| Crystal | Symmetry | Case | experiment | Functional | Remark | Total magnetic moment per atom [μB/atom] |
|---|---|---|---|---|---|---|
| Sm₂SbO₂ | I4/mmm | - | - | r²SCAN | - | 2.04 |
| (001)-oriented VCr₂ surface | I4/mmm | 12.9 Å thick film | - | LDA | - | 0.40 |
| Ti₂PdCu₂Zn₂ | R-3m | - | - | HISS | - | 0.19 |
| PuPt2Si2 | P4/nmm | - | - | OFR2 | not the ground state | 1.02 |
| CoNi₃ | C2/m | - | CoNi3 (Fm-3m): saturation moment per atom 0.9 μB (extrapolated to 0 K and infinite field, magnetic induction) | LDA | - | 0.85 |
| Fe₂PtB₂ | P4/mbm | - | - | LDA | - | 0.76 |
| MnFe2Ga | Fm-3m | (110) surface, 7.9 Å film | - | LDA | not the ground state | 0.88 |
| Cs2AuMnBr6 | I4/mmm | (100) surface, 7.7 Å film | - | HSE06 | - | 0.40 |